Simulation summary

compound; space group; case; method; remark; result
H2 on O/Rh(111) at an O precoverage of 9.9 atoms/nm²; -; lateral cell area: 1.01 nm²; r2SCAN+rVV10//rev-vdW-DF2; "the same calculation in rev-vdW-DF2 missed its lab check on clean surfaces; the search may have missed a lower arrangement of the layer; the slab's lower magnetic state isn't used"; adsorption energy ΔE_ads (exothermic negative) -0.08 eV
gas-phase ion-pair formation e⁻ + NbEtF4 → NbEtF3⁺ + F⁻ + e⁻; -; -; r2SCAN-D4//ωB97X-D3(BJ); not checked against measurements; thermodynamic threshold (T = 0 K) 9.39 eV
unsupported 5-cation-layer ZrO2 (111) slab cleaved from the monoclinic P21/c phase; -; pristine surfaces, ε_biaxial = +3%; r2SCAN+rVV10; not checked against measurements; "layer-averaged bond length for cation layer 1 (layer 1 outermost, both faces averaged) 2.110 Å; layer-averaged bond length for cation layer 2 (layer 1 outermost, both faces averaged) 2.156 Å; layer-averaged bond length for cation layer 3 (layer 1 outermost, both faces averaged) 2.155 Å"
amorphous InGaZnO4 of low density (5.53 g/cm³); -; O atom (bonded to 2 In, 1 Ga and 1 Zn at 1.88 to 2.41 Å), defect-free, quenched sample 3; r2SCAN with semicore states; "such values missed their lab check; a learned potential made the glass"; ¹⁷O quadrupole coupling constant (C_Q) 2.90 MHz
zinc-blende Si0.5Ge0.5; -; complex of H in an interstitial position and O in an interstitial position, an ordered alloy, charge -1, Cs symmetry, local vibrational mode: the 8th highest of 8, mostly of atoms other than the defect's H and O, in a phonon gap; r2SCAN meta-GGA; -; "kinetic energy fraction of the mode localized on a Si neighbor at 1.60 Å from the defect H 0.46; fraction of the mode's kinetic energy on a nearby Ge atom (largest contribution among 3 such atoms) 0.12; normalized kinetic energy distribution (KED) weight of the Ge atom contributing 2nd most to the mode out of 3 nearby 0.12; normalised kinetic energy distribution (KED) weight of the Ge atom contributing 3rd most to the mode out of 3 nearby 0.08; kinetic energy fraction of the mode localized on a Ge neighbor at 1.81 Å from the defect O 0.06; mode kinetic energy fraction on the defect O 0.05"
a-WO3 with 4.1 OH/nm² (W native oxide model); -; "reaction O-[C5H13O2Si]* + Ru(EtCp)2 → O-Ru(EtCp)* + [C5H13O2Si]EtCp (Ru(EtCp)2 = bis(ethylcyclopentadienyl)ruthenium) at a full inhibitor layer of trimethoxy(propyl)silane (bound by Si(nPr)(OMe)3 + H* → SiC5H13O2* + CH4O; 2.0 per nm²), slab cell with a surface area of 1.46 nm²"; optB88-vdW//r2SCAN+rVV10; "not checked against measurements; a structure isn't fully relaxed; from a constrained structure, not a true saddle; one patch of a glass that a learned potential made"; "ETS relative to the separated reactants 4.76 eV; Ea from the adsorbed state 5.85 eV"
one In atom on defect-free freestanding single-layer 1H-WSe2; -; -; r2SCAN+rVV10; this method missed its lab check; "E_bind at the most favourable binding site, free-atom reference, positive when bound 0.82 eV; ETS (through-sheet penetration, free atom = 0) 4.55 eV; energy change on moving one In atom from the bulk to its most stable site 1.82 eV; energy at the through-sheet saddle point with respect to bulk indium 7.20 eV"
aqueous cleavage of the Si-Si bond of SiH3-SiH3 (a cluster model of silicon) by F⁻ with NH4⁺; -; microsolvated by 3 additional H2O, c(preassociated etchant) = 1 mol/L, associative path; r2SCAN-D4/SMD//B3LYP-D4; this method missed its lab check; "free energy of the pre-reaction complex with respect to the isolated reactants at 25 °C 29.9 kJ mol⁻¹; ΔG‡(TS1) vs. separated reactants (Si–F formation, 25 °C) 66.5 kJ mol⁻¹; ΔG of the first intermediate (adduct) vs. separated reactants at 25 °C 59.7 kJ mol⁻¹; G(INT2) − G(separated reactants) at 25 °C (bond broken, new group on the center) 94.7 kJ mol⁻¹; free energy of the third intermediate, with the bond cleaved and a new group attached to the centre, with respect to the isolated reactants at 25 °C 95.7 kJ mol⁻¹; Gibbs free energy change at 25 °C from the separated reactants to transition state 4 (H-transfer step) 88.4 kJ mol⁻¹"
diamond cubic Si; Fd-3m; substitutional Te, overall spin moment 0 μB when the defect charge is +2, 1 μB when it is +1; HSE06 hybrid DFT; "from an extrapolated curve; such barriers missed their lab check, and real ones can be far lower"; Eb,n (classical, CC diagram, q = +2 before capture) 2.41 eV
non-crystalline In–Ga–Zn oxide with [In]:[Ga]:[Zn] = 3:1:1; -; "O atom (bonded to 2 In and 2 Zn; 3.27 Å from the defect) at an O vacancy holding one H (charge -1; as H on metal; the missing O was bonded to 2 In and 1 Zn; nearest metals In at 1.6 Å, In at 2.1 Å, In at 2.2 Å, Zn at 2.6 Å and Zn at 3.1 Å)"; r2SCAN meta-GGA; "not checked against measurements; a learned potential made the glass; it may ionize in a larger cell; metals trap two of the electrons, and in HSE06 such forms are almost never as stable as charge +1; without the cell's charged background, about 0.2 eV higher per unit of positive charge; with the core hole its sign may differ"; "O 1s binding energy shift in the initial-state approximation, relative to the O mean in the pristine film -0.23 eV; O 1s BE shift (initial state only, same atom, defective minus pristine) -0.09 eV"
non-crystalline In–Ga–Zn oxide with [In]:[Ga]:[Zn] = 3:1:2; -; "O atom (neighbours Zn at 2.07 Å (which has 4 O), In at 2.15 Å (5 O), In at 2.20 Å (5 O), In at 2.25 Å (5 O); 3.34 Å from the defect) at an O vacancy (charge +2; the missing O was bonded to 3 In and 1 Zn; nearest metals Zn at 1.9 Å, In at 1.9 Å, In at 2.6 Å, In at 2.9 Å and In at 3.0 Å)"; HSE06 ΔSCF on r2SCAN geometries; "not checked against measurements; a learned potential made the glass; without the cell's charged background, about 0.2 eV higher per unit of positive charge"; O 1s chemical shift in binding energy, referenced to the average of all O sites in the defect-free film 0.61 eV
one Ni atom on free-standing monolayer h-BN with a four-atom hole (one N and its three neighbours) whose 6 rim atoms each carry one H; -; at the transition state for passing through; r2SCAN+rVV10; -; "closest Ni–B distance 2.30 Å; deformation energy, E_def, of the 2D sheet 0.81 eV"